Task: estimate the PET-MAD-S 1.6 (machine-learned potential) result for Sr2Lu2Cu2Se3S3 [Cm] (under uniaxial strain of -1.5% in the [010] direction).
Answer: E_strain 1.860 meV/atom and uniaxial stress (tension positive) -1.775 GPa